Simulation summary

In2PSb in R3m, at 1.5 GPa | DFT (PBEsol) | calculated electronic band gap 0.00 eV
Zn2KCsP2 in P-3m1 | WC | calculated electronic band gap 0.59 eV